DFT results

Crystal, Symmetry, Case, Method, Remark, ²⁹Si Fermi contact term [MHz], Anisotropic part b of the silicon-29 hyperfine interaction (where A∥ = a + 2b) [MHz]
diamond cubic Si, Fd-3m, "B on Si's site next to Pt on Si's site, charge 0, spin 1/2, about C3v symmetry, nucleus: Si with 4 Si at 2.35 to 2.40 Å, 3.64 Å from the atom with the most spin, mean of 3 alike", r2SCAN on HSE06 geometries, the isotropic part lacks core polarization, -36.1, -5.72